SiTe [#164] was studied in PET-MAD-S 1.6 (machine-learned potential) (remark: doubtful: it includes the strain energy of another functional's geometry), where its formation energy from the elements equals 0.04 eV atom⁻¹.
InSnBr3 [R-3] was studied in r2SCAN (remark: doubtful: it includes the strain energy of another functional's geometry), where its formation energy from the elements equals -0.88 eV atom⁻¹.
MgLaPd4In2 [#166] was studied in HSE06 (remark: doubtful: it includes the strain energy of another functional's geometry), where its formation energy from the elements equals -0.86 eV atom⁻¹.
Within LDA, CoNi3Au2Cu2N2 [Fmmm] (remark: doubtful: it includes the strain energy of another functional's geometry) is found to have a formation energy from the elements of -0.15 eV atom⁻¹.
Within PET-MAD-S 1.6 (machine-learned potential), Ca3AuIn3Ge2 [#189] is found to have a formation energy from the elements of -0.68 eV atom⁻¹.
Within PBEsol, VMoSi [#189] is found to have a formation energy from the elements of -0.42 eV atom⁻¹.
Hf3RhCu2 [#123] was studied in r2SCAN+SOC (remark: doubtful: it includes the strain energy of another functional's geometry), where its formation energy from the elements equals -0.36 eV atom⁻¹.
PdAu3Al4 [#9] was studied in BEEF-vdW, where its formation energy from the elements equals -0.42 eV atom⁻¹.
A 2D form of CoTeS [#156] (1 layer) was studied in HSE06 (remark: doubtful: it includes the strain energy of another functional's geometry), where its formation energy from the elements equals -0.16 eV atom⁻¹.
Within PET-MAD-S 1.6 (machine-learned potential), BaCuSi [P213] is found to have a formation energy from the elements of -0.38 eV atom⁻¹.
NiSiP2 [#156] was studied in PBEsol, where its formation energy from the elements equals -0.27 eV atom⁻¹.
ZrPd2Sb [#194] was studied in BEEF-vdW (remark: doubtful: it includes the strain energy of another functional's geometry), where its formation energy from the elements equals -0.62 eV atom⁻¹.
IrRuRh4Ni2Al8 [#44] was studied in MACE-MPA-0 (machine-learned potential), where its formation energy from the elements equals -0.92 eV atom⁻¹.
Within PBEsol, Co5InAl4 [#123] is found to have a formation energy from the elements of -0.46 eV atom⁻¹.
La8Pd2Se2SO3 [C2/m] was studied in PBEsol, where its formation energy from the elements equals -1.91 eV atom⁻¹.
Within HSE06, Ca2Ir2Ni [#71] (remark: doubtful: it includes the strain energy of another functional's geometry) is found to have a formation energy from the elements of -0.35 eV atom⁻¹.
MgHgTe2 [Pmn21] was studied in WC (remark: doubtful: it includes the strain energy of another functional's geometry), where its formation energy from the elements equals -0.47 eV atom⁻¹.
Sc4TiSb5 [#139] was studied in WC (remark: doubtful: it includes the strain energy of another functional's geometry), where its formation energy from the elements equals -0.85 eV atom⁻¹.
Ti3VO8 [#71] was studied in WC (remark: doubtful: it includes the strain energy of another functional's geometry), where its formation energy from the elements equals -3.10 eV atom⁻¹.
KAg3ZrSe3S [#160] was studied in MS-PBEl, where its formation energy from the elements equals -0.77 eV atom⁻¹.
La2FePdO6 [#148] was studied in PBEsol (remark: not the ground state), where its formation energy from the elements equals -2.23 eV atom⁻¹.
Within PBEsol+D3(BJ), Mg2Cd3Se2Te3 [#8] (remark: doubtful: it includes the strain energy of another functional's geometry) is found to have a formation energy from the elements of -0.57 eV atom⁻¹.
Mo4SeS2Te5 [#8] was studied in rev-vdW-DF2, where its formation energy from the elements equals -0.44 eV atom⁻¹.
Mg2Pd3Sn3 [#193] was studied in SevenNet-0 (machine-learned potential), where its formation energy from the elements equals -0.53 eV atom⁻¹.
Within SCAN, HfSnS4 [#11] (remark: doubtful: it includes the strain energy of another functional's geometry) is found to have a formation energy from the elements of -1.11 eV atom⁻¹.
Within r2SCAN, CaMg2Zn9 [#12] is found to have a formation energy from the elements of -0.21 eV atom⁻¹.
Ga2SnTe [#122] was studied in HSE06, where its formation energy from the elements equals -0.20 eV atom⁻¹.
Within SevenNet-0 (machine-learned potential), MgSc3Fe2 [#123] is found to have a formation energy from the elements of -0.19 eV atom⁻¹.
Nb2WCrC2 [#99] was studied in HSE06 (remark: doubtful: it includes the strain energy of another functional's geometry), where its formation energy from the elements equals -0.29 eV atom⁻¹.
Within r2SCAN+D3(BJ), a 2D form of NbPo2H [#160] (1 layer) is found to have a formation energy from the elements of -0.25 eV atom⁻¹.
Within r2SCAN, Sr2SbBr [I41/amd] is found to have a formation energy from the elements of -1.78 eV atom⁻¹.
MoPO4F [#15] was studied in WC (remark: doubtful: it includes the strain energy of another functional's geometry), where its formation energy from the elements equals -2.13 eV atom⁻¹.